Calculations on the reaction Ru(CO)3(tmm·H)* + H2 → RuH(CO)3(tmm·H)* + H* (with that H on an atom that held the fragment) on amorphous SiO2 with 4.1 OH per nm², carrying the product of O-H* + Ru(tmm)(CO)3 → O-Ru(CO)3(tmm·H)* (1.45 nm² cell) with r²SCAN+rVV10 (remark: one patch of a glass that a learned potential made; the slab has a lower form) yield a d_TS(H–O) of the bond formed in the reaction of 1.87 Å, a d_TS(Ru–H) of the bond formed in the reaction of 2.25 Å, a H-H distance at the transition state, for a bond that the reaction breaks of 0.77 Å and a minimum possible magnitude of the transition state's imaginary frequency of 376 cm-1.